Calculated properties

originally bare monoclinic HfO$_{2}$(-111) on which O has been replaced by 2 Br at 3.1 per nm², recoil ejection of Hf from the surface, kick along the outward normal to the Hf atom, which has 5 Hf-O and 2 Hf-Br bonds to the surface and lies 2.43 Å below the highest atom, 1.31 nm² cell at 0 K, one trajectory after a recoil of 18.24 eV, the departing fragment being the kicked atoms with any ligands that hung on them, less any that have broken away by r2SCAN molecular dynamics (remark: may be off, as the trajectory didn't conserve energy well) -> magnetic moment within the departing fragment's atomic spheres at 172.72 fs 0.00 μB, magnetic moment within the departing fragment's atomic spheres at 271.72 fs 0.00 μB, magnetic moment within the departing fragment's atomic spheres at 316.24 fs 0.00 μB, magnetic moment within the departing fragment's atomic spheres at 365.6 fs 0.00 μB
β-Si3N4(0001) with 6.0 NH2 and 6.0 NH per nm², then modified (added HF: 0.7 per nm²), recoil ejection of SiF(NH2) from the surface, kick along the outward normal to the group SiF(NH2) as a whole, which has 2 Si-N bonds to the surface and whose Si lies 1.57 Å below the highest atom, 1.50 nm² cell at 0 K, one trajectory after a recoil of 13.35 eV, the departing fragment being the kicked atoms with any ligands that hung on them, less any that have broken away by r2SCAN molecular dynamics (remark: may be off, as the trajectory didn't conserve energy well) -> magnetic moment within the departing fragment's atomic spheres at 184.28 fs 0.00 μB, magnetic moment within the departing fragment's atomic spheres at 237.38 fs 0.00 μB